Simulation summary

## periodic stack of TiO<sub>2</sub> and ZrO<sub>2</sub> (110) layers sharing one rutile lattice, 1 and 3 cation planes in turn, stress-free, space group Pm, the ideal rutile cell's axes a ≤ b
DFT-LDA results
remark: the same calculation in PBEsol on the r2SCAN+rVV10 structure missed its lab check
aa component of the electronic dielectric tensor: 5.24
electronic dielectric constant ε<sub>∞</sub> along b: 5.24
optical dielectric constant along the c axis: 5.82

## anatase polymorph of TiO<sub>2</sub> with 1 O-site vacancy and substitution of 2 Ti by B per 8 formula units, lowest arrangement found, stress-free, space group P1, the ideal anatase cell's axes a ≤ b
DFT-LDA results
remark: the same calculation in PBEsol on the r2SCAN+rVV10 structure missed its lab check; the anatase cell is probably only metastable
aa component of the electronic dielectric tensor: 5.70
electronic dielectric constant ε<sub>∞</sub> along b: 5.60
optical dielectric constant along the c axis: 4.59

## anatase TiO2, (101) film at +1% biaxial strain, space group C2/m, the ideal anatase cell's axes
PBEsol on r2SCAN+rVV10 geometries results
remark: this method missed its lab check
aa component of the electronic dielectric tensor: 6.97
electronic dielectric constant ε<sub>∞</sub> along b: 6.77
optical dielectric constant along the c axis: 6.30

## rutile TiO2 with 1 Be for Ti and 2 F for O in 16 formula units, lowest arrangement found, stress-free, space group P1, the ideal rutile cell's axes a ≤ b
PBEsol on r2SCAN+rVV10 geometries results
remark: this method missed its lab check; the rutile cell is partly reconstructed; the rutile cell can't hold a distortion that may lower it
aa component of the electronic dielectric tensor: 6.60
electronic dielectric constant ε<sub>∞</sub> along b: 6.72
optical dielectric constant along the c axis: 7.62